Relaxed structures from a DFT study of Mo at the Σ9 (221)[1-10] symmetric tilt grain boundary in fcc Rh

They can include metastable forms and reference structures, such as a clean host or a free molecule. Learned potentials proposed many of the starting structures, and made any amorphous part.

A periodic cell (MoRh151), relaxed in r2SCAN with the first 24 atoms held:
152
Lattice="5.3749 8.0623 0 -5.3749 8.0623 0 0 0 24.6096" pbc="T T T"
Rh 0.672 2.05 0.546
Rh -2.016 10.112 0.546
Rh 0.672 10.112 0.546
Rh 3.359 10.112 0.546
Rh -0.672 4.211 1.101
Rh 2.016 4.21 1.101
Rh -0.672 12.273 1.101
Rh 2.016 12.273 1.101
Rh -2.016 6.545 1.684
Rh 0.672 6.545 1.684
Rh 3.359 6.545 1.684
Rh 0.672 14.607 1.684
Rh -0.672 2.514 22.925
Rh -3.359 10.576 22.925
Rh -0.672 10.576 22.925
Rh 2.016 10.576 22.925
Rh -4.703 8.241 23.508
Rh -2.016 8.241 23.508
Rh 0.672 8.241 23.508
Rh 3.359 8.241 23.508
Rh -3.359 6.081 24.064
Rh -0.672 6.081 24.064
Rh 2.016 6.081 24.064
Rh -0.672 14.143 24.064
Rh -3.361 8.727 2.36
Rh -0.672 8.729 2.365
Rh 2.016 8.728 2.36
Rh 4.702 8.729 2.367
Rh 0.67 2.922 3.011
Rh -2.017 10.982 3.011
Rh 0.672 10.983 3.01
Rh 3.36 10.983 3.011
Rh -3.361 5.167 3.613
Rh -0.672 5.168 3.611
Rh 2.017 5.167 3.612
Rh -0.672 13.228 3.592
Rh -4.706 7.39 4.25
Rh -2.018 7.392 4.249
Rh 0.672 7.391 4.249
Rh 3.359 7.39 4.249
Rh -0.673 1.564 4.907
Rh -3.352 9.639 4.884
Rh -0.673 9.633 4.907
Rh 2.006 9.639 4.884
Rh -2.018 3.823 5.522
Rh 0.675 3.822 5.522
Rh -2.012 11.891 5.522
Rh 0.669 11.89 5.521
Rh -3.36 6.046 6.151
Rh -0.672 6.047 6.158
Rh 2.016 6.045 6.151
Rh -0.672 14.12 6.167
Rh -4.715 8.258 6.798
Rh -2.019 8.265 6.787
Rh 0.674 8.266 6.787
Rh 3.37 8.257 6.798
Rh -0.672 2.469 7.402
Rh -3.369 10.505 7.396
Rh -0.672 10.525 7.403
Rh 2.025 10.505 7.396
Rh -2.021 4.706 8.059
Rh 0.678 4.705 8.059
Rh -2 12.787 8.059
Rh 0.658 12.786 8.059
Rh -3.38 6.931 8.694
Rh -0.672 6.928 8.7
Rh 2.036 6.93 8.694
Mo -0.673 14.977 8.755
Rh 0.662 1.104 9.286
Rh -2.021 9.176 9.291
Rh 0.677 9.176 9.291
Rh 3.369 9.168 9.287
Rh -0.673 3.37 9.931
Rh 2.021 3.379 9.938
Rh -0.672 11.422 9.935
Rh 2.008 11.441 9.938
Rh 0.668 5.549 10.626
Rh 3.363 5.546 10.612
Rh -2.015 5.55 10.625
Rh 0.665 13.608 10.612
Rh -3.362 7.897 11.213
Rh -0.672 7.891 11.196
Rh 2.018 7.897 11.211
Rh 4.703 7.871 11.197
Rh 0.666 1.994 11.757
Rh -2.02 10.054 11.756
Rh 0.672 10.054 11.755
Rh 3.36 10.057 11.757
Rh -3.364 6.027 12.854
Rh -0.675 6.027 12.852
Rh 2.013 6.027 12.854
Rh -0.675 14.07 12.857
Rh -2.017 3.867 13.403
Rh 0.669 3.867 13.402
Rh -2.019 11.921 13.409
Rh 0.672 11.92 13.409
Rh -0.677 1.532 13.993
Rh -3.366 9.582 13.983
Rh -0.676 9.584 13.984
Rh 2.013 9.582 13.983
Rh -4.708 7.401 14.668
Rh -2.018 7.402 14.674
Rh 0.67 7.402 14.674
Rh 3.36 7.401 14.668
Rh -3.361 5.15 15.319
Rh 2.015 5.15 15.318
Rh -0.673 5.15 15.317
Rh -0.673 13.209 15.323
Rh 0.671 2.903 15.916
Rh -2.018 10.962 15.917
Rh 0.67 10.961 15.917
Rh 3.356 10.966 15.916
Rh -0.673 8.739 16.548
Rh 4.702 8.742 16.549
Rh -3.362 8.74 16.55
Rh 2.016 8.74 16.55
Rh -2.017 6.499 17.21
Rh 0.671 6.499 17.21
Rh 3.358 6.5 17.21
Rh 0.671 14.562 17.21
Rh -0.675 4.238 17.824
Rh 2.013 4.238 17.823
Rh -0.675 12.299 17.825
Rh 2.012 12.3 17.823
Rh 0.67 2.019 18.457
Rh -2.018 10.081 18.457
Rh 0.671 10.081 18.457
Rh 3.358 10.082 18.457
Rh -3.36 7.863 19.091
Rh -0.672 7.863 19.091
Rh 2.015 7.863 19.091
Rh 4.703 7.863 19.091
Rh -2.018 5.601 19.705
Rh 0.67 5.601 19.705
Rh 3.357 5.601 19.705
Rh 0.669 13.664 19.705
Rh -0.674 3.362 20.366
Rh 2.013 3.362 20.366
Rh -0.674 11.424 20.364
Rh 2.014 11.424 20.366
Rh 0.67 1.137 20.998
Rh -2.017 9.199 20.998
Rh 0.67 9.199 20.998
Rh 3.358 9.199 20.998
Rh -3.361 6.951 21.596
Rh -0.673 6.951 21.597
Rh 2.014 6.951 21.596
Rh -0.673 15.014 21.597
Rh -2.017 4.701 22.245
Rh 0.671 4.701 22.245
Rh -2.016 12.763 22.245
Rh 0.67 12.763 22.245

A periodic cell (MoRh151), relaxed in r2SCAN with the first 24 atoms held:
152
Lattice="5.3749 8.0623 0 -5.3749 8.0623 0 0 0 24.6096" pbc="T T T"
Rh 0.672 2.05 0.546
Rh -2.016 10.112 0.546
Rh 0.672 10.112 0.546
Rh 3.359 10.112 0.546
Rh -0.672 4.211 1.101
Rh 2.016 4.21 1.101
Rh -0.672 12.273 1.101
Rh 2.016 12.273 1.101
Rh -2.016 6.545 1.684
Rh 0.672 6.545 1.684
Rh 3.359 6.545 1.684
Rh 0.672 14.607 1.684
Rh -0.672 2.514 22.925
Rh -3.359 10.576 22.925
Rh -0.672 10.576 22.925
Rh 2.016 10.576 22.925
Rh -4.703 8.241 23.508
Rh -2.016 8.241 23.508
Rh 0.672 8.241 23.508
Rh 3.359 8.241 23.508
Rh -3.359 6.081 24.064
Rh -0.672 6.081 24.064
Rh 2.016 6.081 24.064
Rh -0.672 14.143 24.064
Rh -3.361 8.727 2.361
Rh -0.673 8.727 2.363
Rh 2.015 8.727 2.36
Rh 4.702 8.727 2.365
Rh 0.671 2.917 3.013
Rh -2.017 10.977 3.01
Rh 0.673 10.977 3.01
Rh 3.359 10.979 3.012
Rh -3.358 5.165 3.606
Rh -0.672 5.165 3.609
Rh 2.014 5.165 3.607
Rh -0.672 13.222 3.61
Rh -4.705 7.389 4.246
Rh -2.018 7.388 4.245
Rh 0.671 7.388 4.245
Rh 3.358 7.389 4.246
Rh -0.673 1.562 4.909
Rh -3.363 9.624 4.9
Rh -0.673 9.627 4.901
Rh 2.017 9.624 4.899
Rh -2.014 3.824 5.517
Rh 0.672 3.824 5.517
Rh -2.016 11.887 5.513
Rh 0.673 11.888 5.513
Rh -0.672 14.105 6.135
Rh -3.362 6.047 6.15
Rh -0.672 6.047 6.151
Rh 2.018 6.047 6.15
Rh -4.708 8.261 6.797
Rh -2.019 8.266 6.785
Rh 0.672 8.266 6.785
Rh 3.361 8.262 6.797
Rh -0.671 2.459 7.402
Rh -3.35 10.533 7.384
Rh -0.671 10.529 7.399
Rh 2.007 10.533 7.384
Rh -2.017 4.701 8.055
Rh 0.675 4.701 8.055
Rh -2.01 12.776 8.052
Rh 0.667 12.775 8.052
Rh -3.358 6.921 8.695
Rh -0.672 6.922 8.703
Rh 2.014 6.921 8.694
Rh -0.672 14.99 8.772
Rh 0.657 1.093 9.312
Rh -2.018 9.17 9.285
Rh 0.676 9.169 9.285
Rh 3.375 9.155 9.312
Rh 2.018 3.349 9.912
Rh -0.672 3.366 9.935
Rh -0.672 11.424 9.933
Rh 2.012 11.411 9.911
Rh -2.017 5.536 10.63
Rh 0.671 5.536 10.631
Rh 3.347 5.538 10.626
Rh 0.681 13.6 10.625
Rh -3.369 7.87 11.187
Rh -0.671 7.888 11.217
Rh 2.026 7.869 11.187
Mo 4.704 7.973 11.277
Rh -2.016 10.045 11.749
Rh 0.67 10.045 11.749
Rh 0.69 2.008 11.758
Rh 3.338 10.07 11.758
Rh -0.675 14.119 12.825
Rh -3.366 6.018 12.858
Rh -0.676 6.016 12.859
Rh 2.015 6.018 12.858
Rh -2.013 3.869 13.425
Rh 0.664 3.869 13.426
Rh -2.019 11.915 13.403
Rh 0.671 11.915 13.403
Rh -0.676 1.516 13.963
Rh -3.361 9.592 13.993
Rh -0.676 9.584 13.977
Rh 2.009 9.592 13.993
Rh -4.704 7.407 14.666
Rh -2.019 7.401 14.674
Rh 0.671 7.401 14.673
Rh 3.356 7.407 14.666
Rh -3.366 5.148 15.319
Rh 2.02 5.148 15.319
Rh -0.673 5.163 15.339
Rh -0.673 13.209 15.315
Rh 0.67 2.902 15.918
Rh -2.015 10.964 15.915
Rh 0.668 10.964 15.915
Rh 3.358 10.964 15.918
Rh -0.673 8.741 16.55
Rh 4.702 8.744 16.545
Rh -3.36 8.742 16.554
Rh 2.014 8.742 16.554
Rh -2.018 6.5 17.212
Rh 0.673 6.5 17.211
Rh 3.36 6.504 17.206
Rh 0.67 14.566 17.206
Rh -0.675 4.238 17.828
Rh 2.014 4.239 17.825
Rh -0.675 12.303 17.823
Rh 2.011 12.301 17.825
Rh 0.671 2.02 18.459
Rh -2.017 10.082 18.458
Rh 0.67 10.083 18.458
Rh 3.357 10.083 18.458
Rh -3.36 7.864 19.093
Rh -0.672 7.864 19.093
Rh 2.015 7.864 19.092
Rh 4.703 7.865 19.09
Rh -2.018 5.602 19.706
Rh 0.67 5.602 19.706
Rh 3.356 5.603 19.703
Rh 0.67 13.666 19.703
Rh -0.674 3.362 20.366
Rh 2.013 3.363 20.366
Rh -0.674 11.426 20.362
Rh 2.013 11.425 20.366
Rh 0.67 1.138 21
Rh -2.017 9.2 20.998
Rh 0.67 9.2 20.998
Rh 3.358 9.2 21
Rh -3.361 6.951 21.596
Rh -0.673 6.952 21.597
Rh 2.014 6.952 21.596
Rh -0.674 15.014 21.595
Rh -2.017 4.701 22.246
Rh 0.67 4.701 22.246
Rh -2.017 12.763 22.244
Rh 0.67 12.763 22.244

A periodic cell (MoRh151), relaxed in r2SCAN with the first 24 atoms held:
152
Lattice="5.3749 8.0623 0 -5.3749 8.0623 0 0 0 24.6096" pbc="T T T"
Rh 0.672 2.05 0.546
Rh -2.016 10.112 0.546
Rh 0.672 10.112 0.546
Rh 3.359 10.112 0.546
Rh -0.672 4.211 1.101
Rh 2.016 4.21 1.101
Rh -0.672 12.273 1.101
Rh 2.016 12.273 1.101
Rh -2.016 6.545 1.684
Rh 0.672 6.545 1.684
Rh 3.359 6.545 1.684
Rh 0.672 14.607 1.684
Rh -0.672 2.514 22.925
Rh -3.359 10.576 22.925
Rh -0.672 10.576 22.925
Rh 2.016 10.576 22.925
Rh -4.703 8.241 23.508
Rh -2.016 8.241 23.508
Rh 0.672 8.241 23.508
Rh 3.359 8.241 23.508
Rh -3.359 6.081 24.064
Rh -0.672 6.081 24.064
Rh 2.016 6.081 24.064
Rh -0.672 14.143 24.064
Rh -3.36 8.729 2.365
Rh -0.672 8.723 2.365
Rh 2.015 8.73 2.365
Rh 4.702 8.729 2.366
Rh 0.671 2.92 3.013
Rh -2.015 10.982 3.013
Rh 0.67 10.982 3.013
Rh 3.358 10.983 3.013
Rh -3.361 5.164 3.608
Rh -0.672 5.165 3.612
Rh 2.017 5.164 3.608
Rh -0.672 13.227 3.614
Rh -4.706 7.389 4.247
Rh -2.018 7.389 4.247
Rh 0.671 7.389 4.246
Rh 3.359 7.388 4.247
Rh -0.673 1.567 4.904
Rh -3.357 9.63 4.906
Rh -0.673 9.621 4.88
Rh 2.011 9.63 4.907
Rh -2.016 3.826 5.521
Rh 0.675 3.826 5.521
Rh -2.013 11.885 5.524
Rh 0.67 11.885 5.525
Rh -3.349 6.054 6.137
Rh 2.005 6.054 6.137
Rh -0.672 6.049 6.158
Rh -0.672 14.106 6.155
Rh -4.701 8.261 6.789
Rh -2.012 8.273 6.79
Rh 0.666 8.273 6.79
Rh 3.355 8.262 6.789
Rh -0.67 2.461 7.407
Rh -3.361 10.522 7.401
Rh -0.671 10.548 7.444
Rh 2.019 10.522 7.402
Rh -2.018 4.699 8.059
Rh 0.676 4.7 8.059
Rh -2.006 12.755 8.073
Rh 0.664 12.756 8.073
Rh -3.366 6.907 8.695
Rh -0.672 6.917 8.699
Rh 2.022 6.906 8.695
Rh -0.672 14.987 8.699
Rh 0.675 1.104 9.293
Rh -2.002 9.184 9.294
Rh 0.66 9.184 9.294
Rh 3.357 9.166 9.293
Rh -0.672 3.358 9.939
Rh 2.022 3.352 9.939
Rh 2.009 11.415 9.939
Mo -0.672 11.435 9.955
Rh -2.021 5.537 10.622
Rh 0.676 5.537 10.622
Rh 3.372 5.521 10.634
Rh 0.656 13.583 10.633
Rh -3.355 7.893 11.194
Rh -0.672 7.872 11.195
Rh 2.011 7.893 11.195
Rh 4.703 7.884 11.199
Rh 0.672 1.978 11.761
Rh -1.998 10.026 11.764
Rh 0.651 10.027 11.763
Rh 3.356 10.041 11.761
Rh -3.358 6.032 12.85
Rh -0.675 6.021 12.851
Rh 2.007 6.033 12.85
Rh -0.675 14.101 12.865
Rh -2.019 3.864 13.398
Rh 0.671 3.864 13.398
Rh -2.011 11.935 13.387
Rh 0.664 11.935 13.389
Rh -0.676 1.53 13.99
Rh -3.367 9.602 14.007
Rh -0.676 9.594 13.999
Rh 2.016 9.601 14.007
Rh -4.703 7.408 14.673
Rh -2.017 7.407 14.671
Rh 0.67 7.406 14.671
Rh 3.355 7.409 14.673
Rh -3.362 5.153 15.313
Rh -0.673 5.153 15.317
Rh 2.015 5.152 15.313
Rh -0.673 13.215 15.318
Rh 0.668 2.909 15.919
Rh -2.017 10.971 15.914
Rh 0.67 10.971 15.914
Rh 3.359 10.971 15.919
Rh -3.36 8.745 16.552
Rh -0.673 8.743 16.553
Rh 2.015 8.745 16.552
Rh 4.702 8.744 16.552
Rh -2.016 6.502 17.209
Rh 0.671 6.502 17.21
Rh 3.358 6.502 17.21
Rh 0.671 14.564 17.21
Rh -0.675 4.241 17.823
Rh 2.013 4.242 17.823
Rh -0.675 12.305 17.824
Rh 2.012 12.305 17.823
Rh 0.67 2.023 18.459
Rh -2.017 10.086 18.458
Rh 0.67 10.086 18.458
Rh 3.357 10.086 18.459
Rh -3.36 7.866 19.09
Rh -0.672 7.865 19.091
Rh 2.016 7.865 19.09
Rh 4.703 7.865 19.091
Rh -2.018 5.605 19.705
Rh 0.67 5.604 19.706
Rh 3.357 5.604 19.706
Rh 0.67 13.667 19.706
Rh -0.674 3.365 20.365
Rh 2.014 3.364 20.366
Rh -0.674 11.426 20.366
Rh 2.013 11.427 20.365
Rh 0.67 1.139 20.998
Rh -2.017 9.2 20.997
Rh 0.671 9.2 20.997
Rh 3.358 9.201 20.997
Rh -3.361 6.953 21.597
Rh -0.673 6.953 21.596
Rh 2.014 6.953 21.597
Rh -0.673 15.015 21.597
Rh -2.017 4.702 22.245
Rh 0.67 4.702 22.245
Rh -2.017 12.764 22.245
Rh 0.67 12.764 22.245

A periodic cell (MoRh151), relaxed in r2SCAN with the first 24 atoms held:
152
Lattice="5.3749 8.0623 0 -5.3749 8.0623 0 0 0 24.6096" pbc="T T T"
Rh 0.672 2.05 0.546
Rh -2.016 10.112 0.546
Rh 0.672 10.112 0.546
Rh 3.359 10.112 0.546
Rh -0.672 4.211 1.101
Rh 2.016 4.21 1.101
Rh -0.672 12.273 1.101
Rh 2.016 12.273 1.101
Rh -2.016 6.545 1.684
Rh 0.672 6.545 1.684
Rh 3.359 6.545 1.684
Rh 0.672 14.607 1.684
Rh -0.672 2.514 22.925
Rh -3.359 10.576 22.925
Rh -0.672 10.576 22.925
Rh 2.016 10.576 22.925
Rh -4.703 8.241 23.508
Rh -2.016 8.241 23.508
Rh 0.672 8.241 23.508
Rh 3.359 8.241 23.508
Rh -3.359 6.081 24.064
Rh -0.672 6.081 24.064
Rh 2.016 6.081 24.064
Rh -0.672 14.143 24.064
Rh -3.361 8.731 2.363
Rh -0.672 8.731 2.363
Rh 2.014 8.731 2.365
Rh 4.702 8.731 2.365
Rh 0.672 2.92 3.01
Rh -2.016 10.982 3.015
Rh 0.671 10.982 3.01
Rh 3.359 10.984 3.013
Rh -3.36 5.17 3.609
Rh -0.672 5.17 3.608
Rh 2.017 5.168 3.608
Rh -0.675 13.232 3.608
Rh -4.704 7.394 4.248
Rh -2.017 7.388 4.229
Rh 0.669 7.394 4.248
Rh 3.357 7.393 4.247
Rh -0.671 1.573 4.904
Rh -3.36 9.634 4.902
Rh -0.674 9.634 4.903
Rh 2.013 9.635 4.904
Rh -2.015 3.835 5.52
Rh 0.662 3.842 5.502
Rh -2.015 11.89 5.522
Rh 0.683 11.904 5.502
Rh 2.013 6.049 6.155
Rh -3.357 6.055 6.156
Rh -0.675 6.053 6.155
Rh -0.67 14.11 6.155
Rh -4.706 8.272 6.784
Rh -2.017 8.285 6.806
Rh 0.672 8.272 6.785
Rh 3.358 8.273 6.788
Rh -0.67 2.469 7.399
Rh -3.349 10.517 7.415
Rh -0.682 10.518 7.416
Rh 2.014 10.532 7.398
Rh -2.015 4.711 8.06
Rh 0.685 4.687 8.052
Rh -2.016 12.774 8.059
Rh 0.66 12.75 8.051
Rh -3.351 6.948 8.698
Rh -0.681 6.948 8.697
Rh 2.012 6.932 8.698
Rh -0.669 14.993 8.699
Rh 0.695 1.12 9.295
Mo -2.016 9.152 9.324
Rh 0.648 9.184 9.295
Rh 3.359 9.181 9.289
Rh -0.67 3.377 9.932
Rh 2.026 3.355 9.93
Rh -0.684 11.416 9.93
Rh 2.012 11.44 9.932
Rh -2.017 5.565 10.624
Rh 0.662 5.576 10.621
Rh 3.358 5.552 10.623
Rh 0.678 13.639 10.621
Rh -3.378 7.899 11.21
Rh -0.654 7.899 11.21
Rh 2.021 7.898 11.204
Rh 4.695 7.898 11.204
Rh 3.357 10.056 11.748
Rh 0.669 1.997 11.759
Rh -2.018 10.036 11.778
Rh 0.67 10.06 11.759
Rh 2.007 6.017 12.849
Rh -0.671 14.079 12.849
Rh -3.354 5.997 12.856
Rh -0.684 5.997 12.857
Rh -2.018 3.836 13.418
Rh 0.672 3.855 13.412
Rh -2.017 11.931 13.408
Rh 0.668 11.918 13.412
Rh -0.679 1.513 13.983
Rh -3.368 9.578 13.992
Rh -0.673 9.578 13.992
Rh 2.014 9.575 13.983
Rh -4.703 7.391 14.668
Rh -2.018 7.391 14.671
Rh 0.668 7.391 14.668
Rh 3.357 7.392 14.671
Rh -3.361 5.14 15.323
Rh -0.674 5.14 15.323
Rh 2.014 5.145 15.32
Rh -0.673 13.208 15.32
Rh 0.67 2.894 15.918
Rh -2.017 10.958 15.912
Rh 0.669 10.957 15.918
Rh 3.357 10.954 15.92
Rh -3.359 8.733 16.548
Rh -0.674 8.733 16.549
Rh 2.014 8.732 16.549
Rh 4.703 8.732 16.549
Rh -2.017 6.494 17.211
Rh 0.671 6.494 17.211
Rh 3.358 6.494 17.212
Rh 0.671 14.556 17.211
Rh -0.675 4.232 17.825
Rh 2.013 4.233 17.823
Rh -0.675 12.295 17.823
Rh 2.013 12.295 17.825
Rh 0.67 2.014 18.457
Rh -2.017 10.077 18.458
Rh 0.67 10.077 18.458
Rh 3.357 10.075 18.458
Rh -3.359 7.859 19.092
Rh -0.672 7.859 19.092
Rh 2.015 7.859 19.092
Rh 4.703 7.858 19.092
Rh -2.018 5.597 19.706
Rh 0.669 5.598 19.705
Rh 3.357 5.598 19.705
Rh 0.67 13.66 19.705
Rh -0.675 3.358 20.366
Rh 2.013 3.359 20.365
Rh -0.675 11.421 20.366
Rh 2.013 11.42 20.366
Rh 0.67 1.134 20.998
Rh -2.017 9.197 20.997
Rh 0.67 9.197 20.998
Rh 3.358 9.197 20.999
Rh -3.361 6.949 21.597
Rh -0.674 6.949 21.597
Rh 2.014 6.949 21.596
Rh -0.673 15.011 21.597
Rh -2.017 4.7 22.246
Rh 0.67 4.699 22.245
Rh -2.017 12.762 22.245
Rh 0.67 12.761 22.245

A periodic cell (MoRh151), relaxed in r2SCAN with the first 24 atoms held:
152
Lattice="5.3749 8.0623 0 -5.3749 8.0623 0 0 0 24.6096" pbc="T T T"
Rh 0.672 2.05 0.546
Rh -2.016 10.112 0.546
Rh 0.672 10.112 0.546
Rh 3.359 10.112 0.546
Rh -0.672 4.211 1.101
Rh 2.016 4.21 1.101
Rh -0.672 12.273 1.101
Rh 2.016 12.273 1.101
Rh -2.016 6.545 1.684
Rh 0.672 6.545 1.684
Rh 3.359 6.545 1.684
Rh 0.672 14.607 1.684
Rh -0.672 2.514 22.925
Rh -3.359 10.576 22.925
Rh -0.672 10.576 22.925
Rh 2.016 10.576 22.925
Rh -4.703 8.241 23.508
Rh -2.016 8.241 23.508
Rh 0.672 8.241 23.508
Rh 3.359 8.241 23.508
Rh -3.359 6.081 24.064
Rh -0.672 6.081 24.064
Rh 2.016 6.081 24.064
Rh -0.672 14.143 24.064
Rh -3.361 8.731 2.365
Rh -0.672 8.731 2.365
Rh 2.014 8.73 2.364
Rh 4.702 8.73 2.364
Rh 0.671 2.92 3.011
Rh -2.016 10.982 3.013
Rh 0.671 10.982 3.011
Rh 3.358 10.982 3.012
Rh -3.36 5.167 3.608
Rh -0.672 5.167 3.607
Rh 2.016 5.167 3.609
Rh -0.674 13.229 3.609
Rh -4.706 7.391 4.245
Rh -2.017 7.387 4.249
Rh 0.671 7.391 4.245
Rh 3.357 7.392 4.245
Rh -0.673 1.569 4.903
Rh -3.361 9.632 4.903
Rh -0.673 9.632 4.903
Rh 2.014 9.632 4.903
Rh -2.015 3.828 5.52
Rh 0.674 3.827 5.516
Rh -2.015 11.889 5.524
Rh 0.671 11.89 5.516
Rh -0.671 6.051 6.15
Rh -0.674 14.113 6.15
Rh -3.362 6.051 6.15
Rh 2.017 6.05 6.15
Rh -4.702 8.271 6.789
Rh -2.017 8.265 6.772
Rh 0.668 8.271 6.789
Rh 3.357 8.27 6.787
Rh -0.669 2.47 7.402
Rh -3.358 10.529 7.405
Rh -0.674 10.53 7.406
Rh 2.014 10.532 7.402
Rh 0.665 4.722 8.04
Rh 0.68 12.785 8.041
Rh -2.015 4.718 8.056
Rh -2.016 12.769 8.063
Rh -3.359 6.935 8.708
Rh -0.674 6.935 8.707
Rh 2.012 6.928 8.7
Rh -0.67 14.991 8.7
Rh 0.672 1.117 9.294
Rh -2.015 9.183 9.318
Rh 0.671 9.18 9.294
Rh 3.359 9.181 9.294
Rh -0.674 3.377 9.928
Rh 2.016 11.439 9.928
Rh 2.021 3.361 9.964
Rh -0.68 11.424 9.965
Rh 0.684 5.538 10.619
Rh -2.017 5.564 10.618
Rh 3.357 5.551 10.633
Rh 0.656 13.601 10.619
Rh -3.356 7.933 11.245
Rh -0.676 7.93 11.244
Rh 2.016 7.889 11.205
Rh 4.703 7.888 11.205
Rh 0.652 2.004 11.747
Rh 0.686 10.066 11.747
Mo -2.017 10.053 11.774
Rh 3.357 10.056 11.754
Rh -3.361 6.007 12.843
Rh -0.677 6.007 12.844
Rh 2.006 6.023 12.857
Rh -0.67 14.085 12.857
Rh -2.017 11.917 13.349
Rh -2.018 3.854 13.41
Rh 0.671 3.858 13.412
Rh 0.668 11.921 13.412
Rh -3.377 9.564 13.95
Rh -0.662 9.562 13.949
Rh -0.677 1.512 13.982
Rh 2.013 9.575 13.982
Rh -4.703 7.391 14.672
Rh -2.017 7.388 14.67
Rh 0.668 7.391 14.672
Rh 3.357 7.394 14.674
Rh -3.36 5.143 15.318
Rh -0.673 5.142 15.317
Rh 2.015 5.149 15.332
Rh -0.673 13.212 15.332
Rh 0.674 2.899 15.914
Rh -2.017 10.958 15.896
Rh 0.666 10.961 15.913
Rh 3.358 10.956 15.914
Rh -3.354 8.737 16.547
Rh -0.679 8.737 16.549
Rh 2.011 8.737 16.549
Rh 4.705 8.737 16.549
Rh -2.016 6.496 17.207
Rh 0.67 6.496 17.211
Rh 3.358 6.496 17.212
Rh 0.673 14.559 17.211
Rh -0.675 4.234 17.823
Rh 2.014 4.231 17.822
Rh -0.676 12.293 17.822
Rh 2.013 12.296 17.822
Rh 0.671 2.015 18.456
Rh -2.017 10.077 18.453
Rh 0.669 10.077 18.456
Rh 3.358 10.077 18.456
Rh -3.361 7.857 19.089
Rh -0.67 7.857 19.09
Rh 2.016 7.86 19.093
Rh 4.702 7.86 19.093
Rh -2.018 5.595 19.702
Rh 0.671 5.597 19.705
Rh 3.357 5.597 19.705
Rh 0.668 13.659 19.705
Rh -0.673 3.358 20.365
Rh 2.013 3.359 20.366
Rh -0.674 11.421 20.365
Rh 2.012 11.421 20.365
Rh 0.671 1.134 20.998
Rh -2.017 9.197 20.996
Rh 0.67 9.197 20.998
Rh 3.358 9.197 20.998
Rh -3.361 6.949 21.593
Rh -0.674 6.949 21.593
Rh 2.014 6.949 21.597
Rh -0.673 15.012 21.597
Rh -2.017 4.7 22.244
Rh 0.67 4.699 22.246
Rh -2.017 12.762 22.245
Rh 0.67 12.761 22.245
